Computed values

formula	space group	system	method	remark	surface energy [J/m²]
MnRhP	Pnma	(010) face, 3.6 Å film	PBEsol	-	1.98
Na₆CdGe₂	C2/m	(010) face, 5.2 Å film	HSE06	doubtful: it includes the strain energy of another functional's geometry	0.32
RuRh₂Pt	I4̄m2	(100) face, 3.8 Å film	r²SCAN+SOC	-	2.61
LaNiO₃	R3̄c	(112̄0) face, 5.4 Å film	PET-OMat-S (machine-learned potential)	-	0.90
TaNbGe4	C2/m	(100) surface, 8.5 Å film	HSE06	doubtful: it includes the strain energy of another functional's geometry	1.43
WRuCu₂Al₆	Amm2	(010) face, 4.3 Å film	PBEsol	-	1.53
Cd₂HgSSe₂	Cmc2₁	(010) face, 11.0 Å film	Stillinger-Weber (force field)	-	0.64
BaTlAs	P3m1	(112̄0) face, 6.9 Å film	LDA	doubtful: it includes the strain energy of another functional's geometry	0.60
BaMgO₂	P4/nmm	(100) face, 9.8 Å film	r²SCAN+D4	-	1.09
Pt₄PdZn₅	P4/mmm	(110) face, 8.0 Å film	PBEsol	-	1.86
YAlSi	I41md	(110) surface, 5.7 Å film	HSEsol	doubtful: it includes the strain energy of another functional's geometry	1.29
TaPd₃	Pmmn	(100) face, 6.8 Å film	EAM (force field)	-	1.40
Sc₂CuSe	Cmcm	(110) face, 10.8 Å film	rVV10	doubtful: it includes the strain energy of another functional's geometry	1.38
MgAg₂GeO₄	I4̄	(100) face, 12.5 Å film	TM	doubtful: it includes the strain energy of another functional's geometry	1.03
Zr₃CoGe₂	Pnma	(100) face, 10.6 Å film	HSE06	doubtful: it includes the strain energy of another functional's geometry	1.78
Cd3Zn2S3Te2	I-4m2	(100) surface, 8.4 Å film	r²SCAN	-	0.33